First-principles data

crystal & space group & system & functional & remark & result & experiment \\
\hline
Ta3Ir5 & Amm2 & - & DFT-PBEsol & - & lowest optical-branch frequency at the BZ center (negative for an imaginary mode) 86.48 cm⁻¹ & - \\
Ta2W3IrAl2 & P4mm & - & DFT-HSE06 & - & theoretical band gap 0.00 eV & - \\
potassium hexafluorostannate & #162 & - & DFT-r2SCAN & - & density 3.240 g/cm^3; mean distance to the closest neighbouring atom 2.125 Å; unit-cell edge length a 6.108 Å; lattice constant c 4.930 Å; mean K-site bond distance (CN = 6) 2.636 Å & - \\
Ag2GaBO4 & I-4 & - & DFT-PBEsol & - & formation energy -1.34 eV per atom & - \\
CaCs$_2$F$_2$H$_2$ & #139 & at 2 GPa & DFT-PBEsol & - & static dielectric constant 7.9 & - \\
AlN$_2$Sc & #123 & at 1.5 GPa & vdW-DF3-opt1 & - & mean atomic volume 9.9 Å³/atom & - \\
Al$_2$Pd$_3$Sc & #123 & - & WC & - & formation energy -0.90 eV per atom & - \\
Ag$_2$CdGeS$_2$Te$_2$ & #5 & - & SOGGA & - & mean atomic volume 25.8 Å³/atom & - \\
Hf3In2Al & P4/mmm & - & DFT-r2SCAN & - & mean atomic volume 20.4 Å³/atom & - \\
CuSb$_3$Ta$_2$ & #115 & - & DFT (LDA) & without LO-TO splitting & top zone-centre optical mode 206 cm⁻¹ & - \\
AuCu$_4$Zr & #191 & - & DFT-r2SCAN & - & mean atomic volume 14.5 Å³/atom & - \\
Ge$_{11}$Si$_5$ & #156 & - & HISS & - & theoretical minimum direct band gap 1.229 eV & - \\
wurtzite boron nitride & - & - & DFT-r2SCAN & - & unit-cell edge length a 2.546 Å; lattice constant c 4.212 Å; density 3.485 g/cm^3; mean distance to the closest neighbouring atom 1.562 Å; average distance between N and its 4 nearest neighbours 1.566 Å & a = 2.55, c = 4.215 Å (wurtzite (B4), X-ray powder diffraction), density 3.49 g/cm³ (wurtzite, 296 K) \\
CaCd5 & P6/mmm & - & PET-OMAD-S (machine-learned potential) & - & bulk modulus K 54 GPa & - \\
Al$_2$Ca$_2$In & #71 & - & DFT-r2SCAN & - & density 3.191 g/cm^3; mean distance to the closest neighbouring atom 2.924 Å; unit-cell edge length a 4.477 Å; lattice parameter b 5.920 Å; lattice constant c 9.775 Å; mean Al-site bond distance (CN = 3) 2.729 Å & - \\
zinc-blende beryllium selenide & #216 & under biaxial strain of +0.5% in the (001) plane & DSH+SOC & - & theoretical minimum direct band gap 5.748 eV & unstrained BeSe (zincblende, F-43m): smallest direct gap 5.5 eV (direct gap at zone centre) \\